Computed values

## chalcopyrite CdGeP2 (space group I-42d, no. 122), tellurium atom occupying a cadmium lattice site, 1 in every 10 substituted
HSE12s results
calculated largest energy gap near the Fermi level: 1.433 eV
calculated energy separation between the highest filled and lowest empty states: 1.433 eV
lab value: undoped CdGeP2 (chalcopyrite, I-42d): band gap 1.8 eV (298 K)

## Cs3KS2 (space group P-4m2, no. 115)
DFT-r2SCAN results
volume: 43 Å^3/atom

## BaLaTe2 (space group R3m, no. 160), calcium atom occupying a barium lattice site, 1 in every 7 substituted
DFT-PBEsol results
length of lattice vector a: 4.516 Å
cell length c: 24.51 Å
average of the 6 shortest interatomic distances from the doping site: 3.301 Å
relative variation of the volume per atom: -1.582 %

## CrMn2Co (space group Fm-3m), Fe substituting for Co, 1 in 8
PBEsol+DMFT results
largest persistent d-electron local moment in the paramagnet: 2.815 Bohr magnetons
max. d-shell μ_inst: 3.216 Bohr magnetons

## ScSe4Te (space group C2/m, no. 12), freestanding sheet, number of layers: 1
rVV10 results
cleavage energy E_cl: 0.4 J m-2

## Al5PAs4 (space group Imm2)
DFT-PBEsol results
remark: doubtful
ε(0): 11

## MoNbTi (space group P3m1, no. 156)
HSE03+SOC results
density of electronic states g(E) within roughly 0.2 eV on either side of the Fermi level: 0.910 states/eV per atom
Fermi velocity averaged over the Fermi surface: 3.979 10⁵ m/s

## Cr2O6Te, film, in (001) orientation,, ≈9 Å thick, O → Se substitution at the outermost O sites
DFT (LDA) results
magnetization M: 0.6 μB/atom

## Cu3Au-type MnNi3
DFT (LDA) results
density of electronic states g(E) within roughly 0.4 eV on either side of the Fermi level: 1.185 states/eV per atom
spin polarization near E_F: 33.17 %
largest atomic spin magnetic moment: 2.683 Bohr magnetons
lab value: ordered moment 3.18 μB (Cu3Au type, ordered, for Mn, 298 K, neutron diffraction)

## HfSe2Te2Ti (space group P3m1, no. 156), iodine atom occupying a tellurium lattice site (site 2 of 4), 1 in every 12 substituted
PET-MAD-S 1.6 (machine-learned potential) results
remark: doubtful: it includes the strain energy of another functional's geometry
substitution energy: -0.5 eV

## CoMg8 (space group P-62m, no. 189)
PET-OMat-S (machine-learned potential) results
volume: 21 Å^3/atom

## ReS3SeW, freestanding sheet
DFT-PBEsol results
remark: doubtful: the cell and its end members may not have kept one structure
enthalpy of mixing from the two-dimensional end members WReS4 and WReSe4 of the same structure type: -9.873 meV per atom

## Y6ZnTe2 (space group P-62m), neutral Zn-on-Te antisite, 27-atom cell
DFT-PBEsol results
density of electronic states g(E) within roughly 0.4 eV on either side of the Fermi level: 1.289 states/eV per atom

## BC3Cr8 (space group C2, no. 5)
DFT-r2SCAN results
density of electronic states g(E) within roughly 0.4 eV on either side of the Fermi level: 0.725 states/eV per atom
enthalpy of mixing ΔH_mix from the Fddd end members Cr2B and Cr2C: -15.04 meV per atom

## ZnHg7Se4Te4 (space group P3m1)
PET-OMAD-S+D3(BJ) (machine-learned potential) results
volume: 30 Å^3/atom

## O8SiSrV2 (10-10) (space group P-3, no. 147), 13.8 Å thin film
DFT-HSE06 results
nearest-neighbor distance averaged over all atoms: 1.731 Å
separation of the film's two opposite outermost atomic planes: 15.66 Å
minimum distance between any two atoms: 1.554 Å

## Fe4PtRh (space group F-43m, no. 216), neutral iron on the rhodium site, calculated in a cell of 24 atoms
DFT-HSE06 results
density of electronic states g(E) within roughly 0.4 eV on either side of the Fermi level: 0.452 states/eV per atom
spin polarization near E_F: -50.87 %
net spin magnetic moment per cell: 53.72 Bohr magnetons
largest atomic spin magnetic moment: 3.460 Bohr magnetons

## La3Ni2Si3 (space group Cmcm), (010) surface, 10.9 Å film
DFT-r2SCAN results
calculated band gap: 0.0 eV

## Al3As2InP2 (11-20) (space group R3m, no. 160), 6.0 Å thin film
DFT-HSE06 results
nearest-neighbor distance averaged over all atoms: 2.387 Å
separation of the film's two opposite outermost atomic planes: 4.634 Å
minimum distance between any two atoms: 2.315 Å

## FeRuCo8Cu6 (space group Fmmm)
DFT-r2SCAN results
remark: doubtful: it includes the strain energy of another functional's geometry
formation energy per atom: 0.1 eV per atom

## Ca3Ni2Sb4Zn2 (space group P-3m1, no. 164), aluminum atom occupying a zinc lattice site, 1 in every 6 substituted
DFT-r2SCAN results
density of electronic states g(E) within roughly 0.4 eV on either side of the Fermi level: 0.446 states/eV per atom

## O5Sr2W (space group C2, no. 5)
mBEEF results
remark: doubtful
hole effective mass (harmonic mean over directions): 3.203 m_0

## C3HfSi2 (100) (space group Imm2, no. 44), 9.6 Å thin film
DFT-HSE06 results
nearest-neighbor distance averaged over all atoms: 1.897 Å
separation of the film's two opposite outermost atomic planes: 8.459 Å
minimum distance between any two atoms: 1.801 Å

## C2GeSi5 (11-20) (space group P3m1, no. 156), 6.7 Å thin film
WC results
remark: doubtful: it includes the strain energy of another functional's geometry
γ_surf: 0.7 J m-2